{"compound": "orthorhombic AgCu2GaTe4", "space_group": "Amm2, #38", "method": "BEEF-vdW", "density of states within about 0.4 eV of the Fermi energy [states/eV per atom]": 0.501}
{"compound": "monoclinic C2N2NiS2", "space_group": "C2/m, #12", "system": "Ga_Ni center, 1-in-4 replacement", "method": "r2SCAN+rVV10", "a-axis length [angstrom]": 10.39, "b [angstrom]": 3.659, "length of lattice vector c [angstrom]": 6.051, "mean dopant-site bond length (CN = 2) [angstrom]": 1.976, "volumetric strain based on volume per atom [%]": 1.306}
{"compound": "monoclinic Al5As6In2Sb", "space_group": "Cm, #8", "system": "V_Al^0 center (site 2 of 5), 42 atoms per supercell, pure elements as reference", "method": "PET-OMat-S (machine-learned potential)", "formation energy E_f [eV]": 3.55}
{"compound": "(11-20) rhombohedral Al2AsB3P4 surface", "space_group": "R3m, #160", "system": "3.5 Å thick", "method": "MACE-MPA-0 (machine-learned potential)", "surface energy γ [J/m2]": 0.51}
{"compound": "FrZnAs", "space_group": "P-6m2", "system": "(11-20) surface, 6.4 Å film", "method": "DFT-HSE06", "average nearest-neighbor distance [angstrom]": 2.785, "slab thickness between the outermost nuclei [angstrom]": 5.439, "shortest interatomic contact [angstrom]": 2.319}
{"compound": "monoclinic Al4As7Ga4Sb", "space_group": "Cm, #8", "method": "GAM", "calculated width of the largest electronic gap close to EF [eV]": 0.337, "calculated energy gap between occupied and unoccupied states [eV]": 0.337}
{"compound": "CuMn5S8", "space_group": "F-43m", "system": "neutral S vacancy (next to 1 Cu and 3 Mn), 28-atom cell", "method": "HISS", "remark": "doubtful: the run may have ended in a false, metastable or unconverged electronic or spin state", "total spin moment per cell [μB]": 20}
{"compound": "cubic AlIrMgRh", "space_group": "F-43m, #216", "system": "V_Mg^0 center, 32 atoms per supercell, pure elements as reference", "method": "DFT-PBEsol", "remark": "doubtful", "formation energy E_f [eV]": 3.02}